DFT results

Bi₂SeS₂ (space group R3m, #160) was studied in r2SCAN+D4, where its cell volume per atom equals 28 Å3/atom.
Within GGA-PBE, CaMg₂NiO₄ (space group P4/mmm, #123) is found to have a cell volume per atom of 11 Å3/atom.